clean W(110) surface versus an a-HfO2 surface with 6.7 OH groups per nm², initial uptake of tetrakis(dimethylamido)hafnium after the inhibitor 3-hexyne (100 Pa; a full layer wherever it stays), 10 Pa precursor partial pressure | transition-state theory on optB88-vdW//r2SCAN+rVV10 (no better than guessing on published processes) (remark: r2SCAN+rVV10 missed its lab check on sticking probabilities; first steps on ideal surfaces, not a film's selectivity; one patch of a glass that a learned potential made; this approach missed its lab check on selectivity; uptake on W(110) is rough) | log10 of the uptake rate on W(110) over that on HfO2 (150 °C): -20.1 | log10 of the uptake rate on W(110) over that on HfO2 (250 °C): -18.3 | log10 of the uptake rate on W(110) over that on HfO2 (350 °C): -17.1